First-principles data

Calculations on a single Mo adatom on Ru(0001) with Zr in a quarter of its top layer with r2SCAN+rVV10 (remark: the added element's arrangement is assumed) yield a nearest Ru neighbor distance in the transition-state geometry of the most favorable hop of 2.16 Å, an adatom height at the transition state of the easiest hop, relative to the clean surface's outermost atom of 1.47 Å, a Bader charge at the transition state for the most favourable hop of 0.10 e and an abs(m_s) of the adatom from Hirshfeld partitioning, saddle point of the lowest-barrier hop of 0.00 μB.

Calculations on an adsorbed Ru monomer on two Ru monolayers grown pseudomorphically on Cu(111) with GGA-PBEsol (remark: the adatom is partly embedded, or the surface buckles under it; probably depends on the cell's size; functionals disagree on its spin; the added element's arrangement is assumed) yield a nearest-neighbor Ru distance at the lowest-energy site of 2.46 Å, a height above the topmost atom of the clean surface at the most stable adsorption site of 1.87 Å, a Bader charge at the preferred adsorption site of -0.01 e and a magnitude of the adatom's Hirshfeld magnetic moment (spin only) at the lowest-energy site of 0.00 μB.